Calculated properties

| formula | symmetry | case | theory | remark | WF [eV] | expt. |
|---|---|---|---|---|---|---|
| (010)-oriented intermetallic IrCoNiAl3 surface | Amm2 | 8.2 Å thin film | HSE | doubtful | 4.84 | - |
| (010)-oriented intermetallic Ba3Ag2Sn2 surface | C2/m | 9.9 Å thin film | GGA-PBEsol | - | 2.72 | - |
| YZrAs (yttrium zirconium arsenide) | - | (100) film, with a thickness of about 8 Å, orientation given in the ordered crystal's own axes | PBEsol+U | - | 3.57 | - |
| (10-10)-oriented intermetallic Li4BaBi2 surface | R-3m | 4.2 Å thin film | r²SCAN | doubtful: the cells may differ in a second way, such as a distortion that only some of them made, so their differences needn't come from the stated change | 2.37 | - |
| AsSn3Te2 | - | (110) film, with a thickness of about 12 Å, orientation given in the ordered crystal's own axes | GGA-PBEsol | - | 4.42 | - |
| intermetallic Cu2Al5 | - | (101) film, ~8 Å thick, outermost Cu replaced by Co | AM05 | - | 4.00 | - |
| (10-11)-oriented AlB2-type zirconium boride surface | - | 10.8 Å thin film | optB88-vdW | - | 4.35 | ZrB2 (P6/mmm): work function 3.67 eV (extrapolated to 0 K; increases linearly with temperature, thermionic emission) |
| MnCr2WO8 (manganese chromium tungsten oxide) | Cmmm | (010) facet, 9.6 Å thin film | GGA-PBEsol | not the ground state | 5.39 | - |
| intermetallic Fe2Pt2Ni5 | - | (100) film, ~12 Å thick, indexed on the ordered crystal's axes, outermost Ni replaced by Pd | HSE | - | 4.83 | - |
| Zr3Al2 | P42/mnm | (100) surface, 15.2 Å film | DFT-LDA | - | 3.86 | - |
| (001)-oriented intermetallic MoCo5Pt6 surface | Immm | 5.7 Å thin film | r²SCAN | doubtful | 4.90 | - |
| (10-10)-oriented intermetallic Hf6ZnSn2 surface | P-62m | 6.6 Å thin film | HSE | - | 3.89 | - |